First-principles data

We ran HSE06-D3(BJ)//r2SCAN+rVV10 on the etch step (*N)2SiF2 + HF(g) → (*N)SiF3 + *NH (HF breaking the Si-N back bond; once the site has reacted with 1 HF; the site also has a dative bond to *NH2) on β-Si3N4(0001) with 6.0 F and 6.0 NH per nm² (1.50 nm² cell) (remark: one edge is a state of the slab's back; other bonds change too) and found that its calculated electronic gap of the thin slab model with surface-bound products, counting surface states is 5.00 eV.
We ran HSE06-D3(BJ)//r2SCAN+rVV10 on the etch step (*Ge)2(*GeH)GeH + HF(g) + HF(g) → (*Ge)2(*GeH)GeF + HF(g) + H2(g) (HF replacing H, with a second HF as the proton's relay) on Ge(100)-2×1 with the dangling bond of every dimer atom saturated by one H (lateral cell size: 1.28 nm²) (remark: its k-points omit Γ, so the gap may be too wide) and found that its calculated HOMO–LUMO gap of the thin slab before the step, including surface states is 1.74 eV, its highest occupied level of the slab relative to the vacuum level before reaction is -5.11 eV, its lowest unoccupied orbital energy of the initial slab on the absolute vacuum scale is -3.36 eV, its calculated electronic gap of the thin slab model at the TS geometry, counting surface states is 1.66 eV, its calculated electronic gap of the thin product slab (surface states included, no gas-phase products present) is 1.75 eV and its vacuum-aligned highest occupied level of the product slab, free of gaseous products is -5.42 eV.
When the reaction O-H* + Si2H6 → O-SiH2(SiH3)* + H2 (first ligand exchange) on α-cristobalite SiO₂(101) with a single-silanol surface concentration of 4.9 × 10¹⁴ cm⁻² (computational cell spanning 1.63 nm^2) is calculated with HSE06-D3(BJ)//r2SCAN+rVV10, the calculated HOMO–LUMO gap of the thin slab before reaction (including surface states) is 7.75 eV, the highest occupied level of the slab relative to the vacuum level before the reaction is -9.20 eV, the position of the initial slab's lowest empty electronic state relative to E_vac is -1.44 eV, the calculated E_gap (thin slab, incl. surface states, TS) is 5.60 eV, the calculated final-state band gap Eg of the thin slab (with surface states, without any gas-phase product) is 6.53 eV and the vacuum-aligned highest occupied eigenvalue of the slab in the final state without any gas-phase product is -7.86 eV.
When the etch step HBr(g) → Br (on 1 Cu) + H (on 1 O) (HBr splitting its H-Br bond, starting over Cu and O) on unpassivated Cu₂O(111) surface (lateral cell size: 1.24 nm²) is calculated with HSE06-D3(BJ)//r2SCAN+rVV10 (remark: the surface is metastable, as it has a lower form), the calculated HOMO–LUMO gap of the thin slab before the step, including surface states is 2.05 eV, the highest occupied level of the slab relative to the vacuum level before reaction is -5.84 eV, the lowest unoccupied orbital energy of the initial slab on the absolute vacuum scale is -3.79 eV and the calculated electronic gap of the thin slab model with surface-bound products, counting surface states is 1.94 eV.
When the etch step *Al + *NH2 + HF(g) → *Al-F + NH3(g) (HF turning NH2 into NH3) on AlN(0001) (top-layer Al sites: 75% Al-NH₂, 25% Al-NH₃) (lateral cell size: 1.00 nm²) is calculated with r2SCAN+rVV10 (remark: one edge is a state of the slab's back; the polar slab has an unscreened field; the saddle covers only a later part of the step), the calculated electronic gap of the thin slab model at the TS geometry, counting surface states is 2.60 eV.
We ran HSE06-D3(BJ)//r2SCAN+rVV10 on the etch step (*Si)GeCl3 + HCl(g) → *SiH + GeCl4(g) (HCl breaking the last Ge-Si back bond) on H-terminated Si(111) (one H per surface Si atom) (lateral cell size: 1.15 nm²) (remark: its k-points omit Γ, so the gap may be too wide) and found that its calculated HOMO–LUMO gap of the thin slab before the step, including surface states is 1.85 eV, its highest occupied level of the slab relative to the vacuum level before reaction is -5.97 eV, its lowest unoccupied orbital energy of the initial slab on the absolute vacuum scale is -4.12 eV, its calculated electronic gap of the thin slab model at the TS geometry, counting surface states is 1.60 eV, its calculated electronic gap of the thin product slab (surface states included, no gas-phase products present) is 1.85 eV and its vacuum-aligned highest occupied level of the product slab, free of gaseous products is -5.27 eV.
When a neutral In atom on Al's site in clean AlN(0001)-2×2 with Al adatoms (1.00 nm² cell) is calculated with HSE06-D3(BJ)//r2SCAN+rVV10 (remark: its k-points omit Γ, so the gap may be too wide), the calculated gap of the thin slab with its surface states (with In in an adatom's place) is 1.62 eV, the highest occupied level of the slab (with In in an adatom's place, relative to vacuum) is -4.52 eV, the lowest unoccupied level of the slab (with In in an adatom's place, relative to vacuum) is -2.90 eV, the calculated gap of the thin slab with its surface states (with In in the top atomic layer (a site that bears an adatom)) is 1.68 eV, the highest occupied level of the slab (with In in the top atomic layer (a site that bears an adatom), relative to vacuum) is -4.54 eV and the lowest unoccupied level of the slab (with In in the top atomic layer (a site that bears an adatom), relative to vacuum) is -2.86 eV.
We ran HSE06-D3(BJ)//r2SCAN+rVV10 on the reaction Si2Cl6(g) + H* → SiCl3* + SiHCl3(g) (exchange with a surface group; the two bonds swap partners) at a surface Ge atom next to Si on hydrogen-terminated Si(001)-2×1 surface (computational cell spanning 2.36 nm^2) (remark: its k-points omit Γ, so the gap may be too wide) and found that its calculated HOMO–LUMO gap of the thin slab before reaction (including surface states) is 2.42 eV, its highest occupied level of the slab relative to the vacuum level before the reaction is -5.61 eV, its position of the initial slab's lowest empty electronic state relative to E_vac is -3.20 eV, its calculated E_gap (thin slab, incl. surface states, TS) is 1.91 eV, its calculated final-state band gap Eg of the thin slab (with surface states, without any gas-phase product) is 2.41 eV and its vacuum-aligned highest occupied eigenvalue of the slab in the final state without any gas-phase product is -5.78 eV.